Calculated properties

crystal  system  theory  remark  final-state (screening) part of the N 1s shift (relative to the same atom without the defect) [eV]
Si₃N₄ on the polar planes of Al₀.₂₅Ga₀.₇₅N  N atom (bonded to 1 H at 1.02 Å, 1 Al at 1.92 Å and 2 Ga at 1.94 to 1.97 Å; 3.6 Å from the defect's centre; 0.9 Å into the Al0.25Ga0.75N from the interface at the N face (000-1) of Al0.25Ga0.75N) at an N vacancy (charge +3; 2.3 Å into the amorphous Si3N4 from the interface at the N face (000-1) of Al0.25Ga0.75N) in a stack  PBEsol ΔSCF on HSE06 geometries  atoms' shifts narrowly missed their lab check; one small model of the interface; includes a wider rearrangement of the stack; atoms move off their sites; the defect has rebonded away from its first site; a lower structure may be missing  0.01